DFT results

With SevenNet-0 (machine-learned potential), we obtain for Zr₂TiCu (P4/mmm, #123) (+3% biaxial strain parallel to (100)) a mean atomic volume of 19 Å3/atom. Calculations on La₂IrCuC (P4/mmm, #123) with DFT (r2SCAN) yield a density of states within about 0.2 eV of the Fermi energy of 0.405 states/eV per atom, an isotropically averaged Drude plasma energy of 4.046 eV, an in-plane Drude plasma frequency of 3.806 eV, a c-axis unscreened plasma energy of 4.487 eV, a ρ0λ averaged over transport directions of 19.32 10⁻¹⁶ Ω m² and a basal-plane ρλ of 20.71 10⁻¹⁶ Ω m².